Calculated properties

Within optB88-vdW//rev-vdW-DF2, the decomposition of surface-bound MoHI3 to surface-bound MoI3 and hydrogen adatom on Mo(110) (remark: this method puts whole depositions too far uphill; a bond is so stretched that an adsorbate may be little more than its pieces) is found to have a ΔE_rxn (species adsorbed separately) of -0.11 eV.
A copper interstitial in rutile MgF2 was studied in r2SCAN, where its distance between Cu and its nearest neighbor F in the +3 charge state equals 1.82 Å.
the gas-phase DI process e⁻ + V(OH)2 → 2e⁻ + V(OH)⁺ + OH was studied in PBE0-D3(BJ)//ωB97X-D3(BJ) (remark: not checked against measurements), where its thermochemical threshold at 0 K equals 11.88 eV.
Within r2SCAN, a freestanding 1.15 nm (111) film of Al [No. 225] (thickness: 5 atomic layers, top-side adsorbate: ordered N at 7.3 atoms/nm², temperature: 300 K, transport direction: [10-1]) (remark: not checked against measurements) is found to have a Sharvin conductance per unit width of 11.3 G₀/nm, a ballistic conductance normalised to cross-sectional area of 0.760 ×10¹⁵ S/m², a ballistic G/A as a fraction of the bulk value of 0.553, a (σ/τ)/(σ/τ)_bulk at equal constant τ of 0.290 and a fraction of the adsorbate-free film's ballistic conductance along the same lattice direction of 0.550.
Within ωB97X-D3(BJ), the transition state of the gas-phase abstraction Mo(N(CH3)2)4 + H → Mo(CH3NCH2)(N(CH3)2)3 + H2 (reaction path with spin multiplicity 2) is found to have a magnitude of the imaginary wavenumber of 897 1/cm, a bond length d_Mo–H of the additional bond between the two reacting species of 1.75 Å, a Mayer bond index of the additional Mo–H bond joining the two reactants of 0.55, a Hirshfeld group charge Q of the atoms originating from the first reactant of 0.03 e and a total spin population on the atoms of the first reactant of 1.00.
Within r2SCAN, interstitial H in amorphous In-Zn-O with an In/Zn atomic ratio of 1/3 (remark: a learned potential made the glass; not checked against measurements; the RPA puts such levels lower in energy) is found to have a (+1/-1) transition level standard deviation over samples (most stable site per charge, only hydride configurations in the -1 state) of 0.10 eV.
A surface O atom (bonded to 2 H; accepting an H bond from O, donating 2 H bonds to O; 2.1 Å above the adsorbate-free surface's top heavy atom) beside reacted OH (split into O (on Ti) and H2O (with OH from the slab, with no bond to the surface)) on (111)-oriented TiN with O on every N site of the next growth layer and H attached to one of every three such O atoms (1.08 nm⁻² coverage) was studied in r2SCAN+rVV10 (remark: an idealized termination; other products may be lower), where its d_O-H equals 0.97 Å, its H-to-acceptor separation in the shortest hydrogen bond donated to oxygen equals 2.13 Å and its H···acceptor distance of the hydrogen bond accepted from O equals 1.67 Å.
a single Al adatom on the La-terminated (111) surface of C15-Al2La (ideal, unreconstructed surface) was studied in RPBE (remark: the same calculation in r2SCAN missed its lab check on pure metals' adatoms; another, rearranged cut of this plane is lower; this ideal face wouldn't be stable in equilibrium), where its hopping barrier equals 0.40 eV and its diffusion activation energy including the defect formation energy, for the stoichiometric crystal at 300 °C equals 1.33 eV.
Within r2SCAN, a hydrogen interstitial in 2H-WS2 (2H polytype, at the measured lattice, charge -1, Cs symmetry, local vibrational mode: the 4th highest of 4, mostly of atoms other than the defect's H, in a phonon gap) (remark: its lab check passed, but had no case like this) is found to have a mode frequency (harmonic) of 240 1/cm, a harmonic frequency with the defect's H replaced by D of 237 1/cm and a vibrational frequency in the harmonic approximation with one sulfur-32 atom 1.48 Å from the defect's hydrogen replaced by sulfur-34 of 234 1/cm.
P in place of one Nb atom 4.1 Å below the Si-terminated NbSi2(10-12) surface (P relaxes off the site) was studied in r2SCAN+rVV10 on rescaled rev-vdW-DF2 geometries (remark: the same calculation in rev-vdW-DF2 missed its lab check on pure metals; metastable, as a structure with a displaced host atom lies lower), where its reaction energy of P-for-Nb substitution by PH3 gas, with 3/2 H2(g) and solid Nb as by-products equals 4.11 eV.
Within vdW-DF2, CF/W(110), clean surface (molecular adsorption, coverage 0.88 nm⁻²) (remark: the same calculation in r2SCAN+rVV10 missed its lab check) is found to have an electronic adsorption energy ΔE_ads, exothermic negative of -4.77 eV.
the gas-phase reaction Si(OCH3)3(CH2CH2CH3) + Si(NH2)4 → Si(NH2)3(NHSi(OCH3)2(CH2CH2CH3)) + CH3OH (second reactant: a molecular model of an amino group; surface modeled: silicon nitride) was studied in PBE0-D3(BJ)//ωB97X-D3(BJ) (remark: not checked against measurements), where its 298 K reaction enthalpy equals 25.1 kJ mol⁻¹.
the reaction Sc(acac)* → Sc* + acac* on Sc/Si-terminated ScSi(010) (axes c < a < b) (acac: acetylacetonate) was studied in r2SCAN+rVV10//rev-vdW-DF2 (remark: this method puts whole depositions too far uphill; the program warned about an electronic state), where its ΔE_rxn (species adsorbed separately) equals 2.45 eV.
Within scalar-relativistic r2SCAN, the F–Tc pair (neutral atoms, isolated) (putative electronic ground state) is found to have an excitation energy from the lowest to the next electron configuration found at 0.5 Å of 0.67 eV, an excitation energy from the lowest to the next electron configuration found at 0.6 Å of 0.12 eV, an excitation energy from the lowest to the next electron configuration found at 0.7 Å of 0.51 eV, an excitation energy from the lowest to the next electron configuration found at 0.8 Å of 0.73 eV, an excitation energy from the lowest to the next electron configuration found at 0.9 Å of 0.99 eV and an excitation energy from the lowest to the next electron configuration found at 1.1 Å of 0.92 eV.
Within r2SCAN-D4/SMD//B3LYP-D4, Zr silicate Zr-O scission by HF with H3O⁺ (aqueous, cluster model Zr(OH)3-OSi(OH)3) (3 extra explicit H2O, [preassociated etchant] = 1 M, via initial coordination of the entering group to the metal) (remark: this method missed its lab check; includes the metal's uptake of water; the metal may hold too few waters; forms with a further bridge, which can be much lower, were left out) is found to have a ΔG(separated reactants → product complex) at 25 °C of -78.3 kJ mol⁻¹.
Intact adsorbed SiMe4 on bare (110) face of RuAl (1.00 nm⁻² coverage) was studied in r2SCAN on r2SCAN+rVV10 geometries, where its work function Φ of the adsorbate/substrate system equals 4.05 eV.
a short-circuited Al(111)/wurtzite ZnO(0001)/Al(111) capacitor (8 cation planes thick, fcc Al strained to fit the film, single domain, planes counted from the interface that the polarization points away from) was studied in r2SCAN+rVV10 (remark: not checked against measurements; an electrode reconstructed; an interface reacted), where its DOS at the Fermi level in cation layer 1 equals 0.19 per eV per cation, its DOS at the Fermi level in cation layer 2 equals 0.019 per eV per cation, its DOS at the Fermi level in cation layer 3 equals 0.0067 per eV per cation, its DOS at the Fermi level in cation layer 4 equals 0.0040 per eV per cation, its DOS at the Fermi level in cation layer 5 equals 0.0030 per eV per cation and its DOS at the Fermi level in cation layer 6 equals 0.0069 per eV per cation.
Within PBEsol, randomly placed Si atoms on Ni sites in NiSi [Pnma] (6.2 per 100 lattice sites, or 12% of the Ni sites) (remark: a cell changed shape, which a film might not allow) is found to have a volumetric mass density of 5.58 g/cm^3 and a (V − V_perfect)/V_perfect at equal number of lattice sites (uncertainty ≥ 0.5 pp) of 4.2 %.
Within scalar-relativistic r2SCAN, an isolated pair of neutral Ti and Re atoms (lowest electronic state found, head-on collision, by centre-of-mass energy) (remark: not checked against measurements; r2SCAN's free Ti atom has a configuration that isn't the lowest in CCSD(T); lacks spin-orbit coupling, which matters here) is found to have a distance of closest approach r_0 at E = 1 eV of 1.568 Å, a distance of closest approach r_0 at E = 3 eV of 1.514 Å, a distance of closest approach r_0 at E = 10 eV of 1.404 Å, a distance of closest approach r_0 at E = 30 eV of 1.252 Å and a distance of closest approach r_0 at E = 100 eV of 1.042 Å.
Within rev-vdW-DF2//r2SCAN+rVV10, the reaction H* + H* → H2(g) (recombinative desorption) at an atom of a step's edge and the lower terrace's nearest (C-H and Si-H) on H-covered 4H-SiC(0001) with bilayer steps (2.62 nm² cell) (remark: r2SCAN+rVV10 missed its lab check on barriers) is found to have a ΔE‡ of 3.74 eV and an E_a,rev (from adsorbed products) of 0.21 eV.
Within rev-vdW-DF2//r2SCAN+rVV10, the reaction Li(NMe2)* → Li vacancy + Li(NMe2)(g) at a top Li atom (originally bonded to 5 F) on LiF surface with (100) orientation (surface unit cell of 1.18 nm²) (remark: not checked against measurements) is found to have an E_des of the etch product of 2.56 eV.
Within r2SCAN, a Ga atom (bonded to 4 O; 2.50 Å from the defect) at an O vacancy holding two H (charge +2; as one H on metal and a hydroxyl; the missing O was bonded to 2 In and 1 Ga; nearest metals Ga at 1.9 Å, In at 2.1 Å, In at 2.2 Å, Ga at 3.2 Å and Ga at 3.2 Å) in amorphous InGaZnO_x (In/Ga/Zn molar ratio 1/3/2) (remark: such values missed their lab check; a learned potential made the glass) is found to have a nuclear quadrupole coupling constant C_Q of ⁷¹Ga of -27.7 MHz and an EFG tensor asymmetry of 0.43.
the reaction HCOOH* + F* → HCOO* + HF* on Ir(211) was studied in RPBE//rev-vdW-DF2 (remark: a lower minimum lies just before the saddle; the saddle is mainly another motion than the bond's breaking), where its activation barrier with respect to the separately adsorbed reactants equals 0.12 eV.
Within r2SCAN, damiaoite (PtIn2) (after r2SCAN structural relaxation) is found to have a Sharvin conductance per unit area through the (001) plane of 0.798 ×10¹⁵ S/m², a Sharvin conductance per unit area through the (110) plane of 0.764 ×10¹⁵ S/m² and a Sharvin conductance per unit area through the (111) plane of 0.803 ×10¹⁵ S/m².
gaseous NS⁻ (anion of: nitrogen monosulfide) was studied in ωB97M-V//ωB97X-D3(BJ), where its ground-state multiplicity equals 3.
Within r2SCAN+rVV10, a single S atom adsorbed on a suspended 2H-MoTe2 monolayer (remark: such values missed their lab check) is found to have an ε(−1/0) − E_v of 1.36 eV, an E_c − ε(−1/0) of -0.19 eV and an absolute (0/-1) transition level (vacuum level = 0) of -3.71 eV.
Within r2SCAN, B on C's site next to a vacancy of C in C [Fd-3m] (in its lowest form at each charge) is found to have an ε(0/+1) − E_v of 0.44 eV, a linear pressure coefficient of ε(+1/0) − E_VBM of 0 meV/GPa and a rate of change with pressure of E_C − E_T for the (+1/0) level of 6 meV/GPa.
Within r2SCAN-D4//ωB97X-D3(BJ), the gas-phase dissociative ionization e⁻ + Ru(EtCp)Me(CO)2 → RuMe(CO)2⁺ + EtCp + 2 e⁻ (remark: not checked against measurements) is found to have a thermochemical threshold at 0 K of 11.25 eV.
Within ωB97M-V//ωB97X-D3(BJ), the electron-induced heterolytic cleavage SiHFI2 → SiHI2⁺ + F⁻ in the gas phase (remark: not checked against measurements) is found to have a thermochemical threshold at 0 K of 10.34 eV.
Within harmonic transition-state theory on rev-vdW-DF2, the Cl dissociation step SiCl3OC(CH3)(CHC(CH3)(O))(ad) → SiCl2OC(CH3)(CHC(CH3)(O))(ad) + Cl(ad) on the Si-terminated PtSi(011) slab (bulk cell with b < a < c) (remark: this method missed its lab check on barriers) is found to have a log₁₀(k_−1/s⁻¹), reverse step, per site with θ = 1 for each reacting adsorbate, T = 300 °C of -6.2 and a log10 of the fraction of gas-phase collisions with the surface that lead to reaction at 300 °C of 0.0.
An H atom (neighbours Ga at 1.52 Å (which has 4 O); nearest O at 2.39 and 2.53 Å) at an O vacancy holding one H (charge -1; as H on metal; the missing O was bonded to 3 Ga; nearest metals Ga at 1.1 Å, Ga at 1.6 Å, Ga at 2.5 Å, Ga at 3.1 Å and Ga at 3.4 Å) in glassy Ga2O3 was studied in HSE06 on r2SCAN geometries (remark: such values missed their lab check, which had only other elements; a learned potential made the glass; metals trap two of the electrons, and in HSE06 such forms are almost never as stable as charge +1), where its ²H quadrupole coupling constant C_Q equals 0.084 MHz and its EFG tensor asymmetry equals 0.04.
A free-standing 0.61 nm thick (100) film of Al3Sc [Pm-3m] (3 atomic layers, both faces Al-terminated, with 6 F atoms/nm² adsorbed in an ordered layer on the top face, 300 K, current along [010]) was studied in PBEsol on rescaled r2SCAN geometries (remark: not checked against measurements), where its Sharvin conductance per unit width equals 5.34 G₀/nm, its ballistic conductance normalised to cross-sectional area equals 0.677 ×10¹⁵ S/m², its ballistic G/A as a fraction of the bulk value equals 1.16, its (σ/τ)/(σ/τ)_bulk at equal constant τ equals 0.840 and its fraction of the adsorbate-free film's ballistic conductance along the same lattice direction equals 0.941.